KNa3Au2Bi2 (space group Pm) by r2SCAN+rVV10 => electron DOS effective mass 0.39 m_0, effective density of states in the conduction band at 300 K 6.2e+18 cm⁻³, gap to the next-higher conduction band 0.55 eV, effective hole mass 0.44 m_0, hole density-of-states effective mass 1.6 m_0, effective density of states for holes at T = 300 K 5.2e+19 cm⁻³
AgSeO₄ (space group #15) by r2SCAN meta-GGA => enthalpy of formation -0.48 eV/atom
V₆WCr (space group #65) by r2SCAN meta-GGA => mean Bader charge on vanadium atoms 0.30 e, mean Bader charge on tungsten atoms -1.38 e, mean Bader charge on chromium atoms -0.44 e
CsPd(SO₄)₂ (space group #12) by r2SCAN meta-GGA => cell volume per atom 15.8 A^3/atom
CsFeTiSe3 (space group P21/m) by r2SCAN+rVV10 => plasma energy 0.89 eV, rms electron group velocity at E_F 1.69 ×10⁵ m/s, ρ_0λ product 115 ×10⁻¹⁶ Ω m², ω_p,min 0.21 eV, largest principal value of ω_p 1.21 eV, figure of merit ρλ along the optimal transport axis 65.7 ×10⁻¹⁶ Ω m²
ThPtAl (space group P-62m) by r2SCAN meta-GGA => Im ε_inter at ħω = 0.5 eV 49, Im ε_inter at ħω = 0.75 eV 29, Im ε_inter at ħω = 1 eV 31, Im ε_inter at ħω = 1.25 eV 32, Im ε_inter at ħω = 1.5 eV 34, Im ε_inter at ħω = 2 eV 23
Ti₂Ta₃Rh (space group #12) by r2SCAN meta-GGA => ρλ product along the least favorable axis 22.2 ×10⁻¹⁶ Ω m²
Y₃Pd₂Au (space group #65) by r2SCAN meta-GGA => 4d orbital population per Y atom (occupied states) 2.0, E_F-referenced center of mass of the occupied Y 4d partial DOS -2.42 eV, 4d orbital population per Pd atom (occupied states) 9.3, E_F-referenced center of mass of the occupied Pd 4d partial DOS -3.33 eV, 5d orbital population per Au atom (occupied states) 9.6, E_F-referenced center of mass of the occupied Au 5d partial DOS -5.24 eV
PdAu₄Zn (space group #12) by r2SCAN meta-GGA => cell volume per atom 16.4 A^3/atom
K₃AgMnCl₆ (space group #167) by r2SCAN+U+rVV10 => electron DOS effective mass 0.48 m_0, effective density of states in the conduction band at 300 K 8.3e+18 cm⁻³, CB1–CB2 separation within the CBM spin channel 0.60 eV, effective hole mass 10 m_0, hole density-of-states effective mass 14 m_0, effective density of states for holes at T = 300 K 1.4e+21 cm⁻³
Zr2As3Se (space group P4mm) by r2SCAN meta-GGA => reflectance at 450 nm 50 %, reflectance at 550 nm 54 %, reflectance at 633 nm 50 %, reflectance at 650 nm 51 %
CoInAs (space group #31) by r2SCAN meta-GGA => orbital-resolved DOS at E_F for Co 3d (eV⁻¹ per Co atom) 0.69, orbital-resolved DOS at E_F for In 5s (eV⁻¹ per In atom) 0.032, orbital-resolved DOS at E_F for In 5p (eV⁻¹ per In atom) 0.20, orbital-resolved DOS at E_F for As 4s (eV⁻¹ per As atom) 0.039, orbital-resolved DOS at E_F for As 4p (eV⁻¹ per As atom) 0.16
Li₂Mn₃TeO₈ (space group #15) by r2SCAN+U => CBM effective mass 5.80 m_0
Ca₂PdAs (space group #11) by r2SCAN meta-GGA => Im ε_inter at ħω = 3 eV 9.0, Im ε_inter at ħω = 5 eV 5.0
MgGa₂Te₄ (space group #111) by r2SCAN+rVV10 => electron eff. mass (ab plane) 0.19 m_0, electron effective mass along c 0.21 m_0
SrMgB₂O₅ (space group #14) by r2SCAN meta-GGA => EFG V_zz (Sr) -4.53 ×10²¹ V/m², EFG asymmetry parameter η at the Sr site 0.92, abs(C_Q) for Sr 33.4 MHz, max. NQR freq. (Sr) 5.16 MHz, EFG V_zz (Mg) 1.82 ×10²¹ V/m², EFG asymmetry parameter η at the Mg site 0.52